Calculated properties

Q: What does DFT (PBE) give for MnFe2Ni3 [P2/m] (+2% biaxial strain in the (001) plane)?
A: The net spin moment is 1.8 μB/atom.

Q: What does r2SCAN meta-GGA give for orthorhombic barium metaplumbate (-1.5% uniaxial deformation along [100])?
A: The longest O bond length in the first coordination shell is 2.183 Å and the average transverse strain is 0.382 %.

Q: What does DFT (PBEsol) give for nickeline (NiAs) [P63/mmc] (+2% biaxial strain in the (10-10) plane) (remark: without LO-TO splitting)?
A: The maximum zone-center phonon frequency (no LO-TO splitting) is 270 cm⁻¹.

Q: What does Tersoff (force field) give for Ge3Si5 [P3m1] (-1% biaxial strain in the (0001) plane) (remark: without LO-TO splitting)?
A: The maximum zone-center phonon frequency (no LO-TO splitting) is 524 cm⁻¹.